* rhombohedral Sc₄RhAu₂Ag (R3̄m, rhombohedral), (101̄0) facet, 5.4 Å thick layer: PBEsol work function Φ 3.4 eV
* AsSeCl, neutral point defect Se_Cl in a sheet, supercell of 36 atoms: WC (remark: doubtful) work function Φ 5.8 eV
* Sr2Cu, (110) film, about 8 Å thick, with Au for the outermost Cu: HSE06 work function Φ 2.5 eV
* rhombohedral Nb₂V₃Mo₂ (R3̄m, rhombohedral), (101̄1) facet, 11.2 Å thick layer: r2SCAN work function Φ 3.8 eV